DFT results

* tetragonal PdCoNi6 (space group P4/mmm): DFT (PBE) ΔEf 0.01 eV/atom
* hexagonal ordered Sn0.25Ge0.75 (space group P63mc), -0.5% isotropic strain within the (0001) plane: r2SCAN meta-GGA (remark: without LO-TO splitting) maximum zone-center phonon frequency (no LO-TO splitting) 269 cm-1
* orthorhombic Si2N2O (space group Cmc21), -1.2% isotropic strain within the (010) plane: DFT (PBE) calculated E_gap 5.26 eV
* hexagonal Ti3Pb (space group P63/mmc): DFT (PBE) calculated E_gap 0.00 eV
* Ti2NbVSi4 (space group Pmm2): PET-OMat-S (machine-learned potential) ΔEf -0.40 eV/atom
* hexagonal Y5Si3Ge (space group P63/mcm): PET-MAD-S 1.6 (machine-learned potential) volume per atom 23.7 A^3/atom
* tetragonal ordered Li3OCl0.5Br0.5 (space group P4/mmm): DFT-LDA (remark: doubtful) CBM effective mass 0.41 mₑ
* EuAu2Sn (space group Fm-3m), +2.4% biaxial strain in the (110) plane: DFT (PBEsol) calculated E_gap 0.00 eV
* Cd2SeTe (space group P3m1), -1% uniaxial strain along [1-100]: DFT (PBEsol) unit-cell parameter a 4.406 Å, unit-cell edge length c 7.272 Å, density 5.818 g/cc, mean nearest-neighbor separation 2.671 Å, shortest Te–neighbor distance in the first coordination shell 2.760 Å, maximum distance from Te to its first-shell neighbors 2.804 Å
* beta-Cu2P2O7 (space group C2/m), -1% biaxial strain in the (100) plane: DFT (PBEsol) (remark: not the ground state) maximum distance from Cu to its first-shell neighbors 1.969 Å, ε⊥ (normal to the (100) plane) 0.746 %
* AgBiCl4, sheet, in the unit cell of NaBiCl4: r2SCAN meta-GGA (remark: doubtful) CBM effective mass 0.58 mₑ
* 8H-ZnS (space group P63mc), +1.6% biaxial strain in the (0001) plane, other dimensions held: DFT-LDA hole effective mass (harmonic mean over directions) 0.357 mₑ; vs observed: unstrained ZnS (phase not stated): hole mass = 0.58 m_e (300 K, zincblende and wurtzite not distinguished)
* hexagonal Ba4Ta2O9 (space group P63/m), -2.4% isotropic strain within the (0001) plane: PET-OMAD-S (machine-learned potential) ΔE vs. the undeformed cell 9.557 meV/atom, mean in-plane stress σ∥ (positive = tensile) -3.728 GPa
* trigonal GeSi5C6 (space group P3m1), -1.5% isotropic strain within the (0001) plane: DFT (PBE) (remark: without LO-TO splitting) maximum zone-center phonon frequency (no LO-TO splitting) 922 cm-1
* ScBi2AlO6 (space group R3): HSE06 hybrid DFT calculated E_gap 4.21 eV
* trigonal GeGa2Sb2Te7 (space group P3m1): r2SCAN+rVV10 ΔEf -0.14 eV/atom
* tetragonal CrN (space group I4/mmm), +0.5% isotropic strain within the (001) plane: SevenNet-l3i5 (machine-learned potential) ΔE vs. the undeformed cell 0.133 meV/atom, mean in-plane stress σ∥ (positive = tensile) 0.427 GPa
* monoclinic MgGa2S2Se2 (space group C2), +2.25% isotropic strain within the (001) plane: DFT (PBE) hole effective mass (harmonic mean over directions) 0.491 mₑ, ΔE vs. the undeformed cell 5.746 meV/atom, mean in-plane stress σ∥ (positive = tensile) 1.617 GPa
* MgZnO2 (space group Cm): DFT (PBEsol) CBM effective mass 0.26 mₑ
* Ca2BiNbO6 (space group P4/mmm): DFT (PBEsol) volume per atom 14.7 A^3/atom
* monoclinic ordered AlP0.5As0.5 (space group Pm): PET-OMat-S (machine-learned potential) GH 42.71 GPa, E_Hill 107.4 GPa, νH 0.258, Vickers hardness (empirical model) 6.450 GPa, polycrystalline longitudinal sound velocity 6.610 km/s, S-wave velocity of the polycrystalline material 3.777 km/s
* trigonal Al3PAs2 (space group P3m1): PET-OMAD-S (machine-learned potential) ΔEf -0.47 eV/atom
* trigonal ordered Sn0.375Ge0.625 (space group P3m1), -1% isotropic strain within the (0001) plane: DFT (PBEsol) ΔE vs. the undeformed cell 2.424 meV/atom, mean in-plane stress σ∥ (positive = tensile) -1.340 GPa
* KLaTe2 (space group R-3m), -3% uniaxial strain along [1-100], other dimensions held: DFT (PBEsol) tension-positive uniaxial stress -1.703 GPa